{"formula": "tetragonal CaTiO3", "case": "-0.75% uniaxial strain along [110]", "xc": "r2SCAN+D3(BJ)", "theoretical direct band gap [eV]": 2.807, "measured": "unstrained CaTiO3 (orthorhombic perovskite, Pnma): smallest direct gap = 3.5 eV (Gamma-Gamma, approximate)"}
{"formula": "γ-InSe", "case": "+2.4% biaxial strain in the (10-10) plane, other dimensions held", "xc": "GLLB-SC", "theoretical direct band gap [eV]": 1.109, "measured": "unstrained InSe (rhombohedral, R3m): smallest direct gap = 1.35 eV"}
{"formula": "chalcopyrite ZnSiAs2", "case": "-3.6% biaxial strain in the (110) plane", "xc": "evGW0@r2SCAN", "theoretical direct band gap [eV]": 1.244, "measured": "unstrained ZnSiAs2 (I-42d): smallest direct gap = 2.13 eV (300 K, A transition, electroreflectance)"}
{"formula": "La4PdO8", "sg": "Cmmm", "xc": "evGW0@r2SCAN", "theoretical direct band gap [eV]": 3.479}
{"formula": "Ga2Zn2O5", "sg": "P-3m1, No. 164", "xc": "evGW0@r2SCAN", "theoretical direct band gap [eV]": 3.817}
{"formula": "Sn3NO4F3", "sg": "R3, No. 146", "xc": "HSE", "theoretical direct band gap [eV]": 2.957}
{"formula": "Ge2Bi2S5", "case": "two-dimensional (2D) nanosheet, on the lattice of Ge2Bi2Se5", "xc": "HSE", "theoretical direct band gap [eV]": 1.262, "hole effective mass (harmonic mean over directions) [m₀]": 1.016}
{"formula": "YOBr", "sg": "P4/nmm", "case": "on the lattice of SbOBr", "xc": "rev-vdW-DF2", "theoretical direct band gap [eV]": 4.298}